{"compound": "AlCu3", "space_group": "#194", "system": "species: O2", "method": "r²SCAN", "−ΔE_rxn for O2 uptake [eV per molecule]": 10.12, "relative mass taken up as O2 in the first step [%]": 1.5}